First-principles data

We ran PET-OMAD-S+D3(BJ) (machine-learned potential) on ZrSn2S3Se3 (P3m1) and found that its formation energy is -0.81 eV/atom.
We ran PET-MAD-S 1.6 (machine-learned potential) on In2BiSe (R-3m) (remark: without LO-TO splitting) and found that its highest zone-center phonon is 118 cm-1.
When La2AuAg3 (Pmm2) is calculated with OFR2, the formation energy is -0.45 eV/atom.
We ran HSE on NbRh (P4/mmm) (biaxial ε∥ = +1.6%, (100) plane) and found that its lowest optical phonon at the zone centre (negative if imaginary) is 148.3 cm⁻¹.
When YSc2InN4 (P4mm) (+2.25% biaxial strain in the (001) plane) is calculated with PET-OMAD-S+D3(BJ) (machine-learned potential), the volume is 12.4 Å³/atom.
When BaSrCuZn (R3m) is calculated with r²SCAN, the density is 4.159 g/cm³, the mean distance to the nearest neighbour is 2.942 Å, the lattice constant a is 4.461 Å, the lattice constant c is 24.60 Å and the mean distance from the Cu site to its 3 nearest neighbours is 2.576 Å.
When CdCu2O3 (Pmmn) is calculated with r²SCAN, the calculated band gap is 0.00 eV.
We ran HSE on Li2AgAuS2 (C2/m) (remark: doubtful: it includes the strain energy of another functional's geometry) and found that its energy of mixing from LiAgS and LiAuS in the Cmme structure is -12.49 meV/atom.
We ran GGA-PBEsol on Cu2B2S3Se (C2) (+2% biaxial strain in the (001) plane) and found that its static dielectric constant is 10.2.
When NbIrGe (F-43m) (lattice parameters set to NbIrSn values) is calculated with HSE, the calculated band gap is 1.37 eV.
When Ba4Au4BiSb3 (P-43m) is calculated with DFT-LDA, the formation energy is -0.71 eV/atom.
When Si4C3Ge (I-42m) (at 7.5 GPa) is calculated with HSE, the change in volume is -3.914 %.